compound, symmetry, system, functional, energy of formation for net charge +4 with the electron chemical potential at the VBM [eV], energy of formation for net charge +3 with the electron chemical potential at the VBM [eV], energy of formation for net charge +2 with the electron chemical potential at the VBM [eV], energy of formation for net charge +1 with the electron chemical potential at the VBM [eV], energy of formation for net charge 0 with the electron chemical potential at the VBM [eV], energy of formation for net charge -1 with the electron chemical potential at the VBM [eV]
monoclinic Mg2HgSe3, Cc, "Va_{Mg}, 4a (0.0, 0.25, 0.5), allowed μi giving the lowest defect ΔHf", r2SCAN+rVV10 with HSE06 band edges, 1.04, 0.73, 0.73, 2.05, 2.29, 2.82